{"compound": "Cu2CoO3", "space_group": "C2/m", "method": "r2SCAN+U", "formation energy [eV per atom]": -0.88}
{"compound": "Sr3BiBO3", "space_group": "P6_3/mmc", "method": "PBE", "magnetic moment [μB per atom]": 0.00}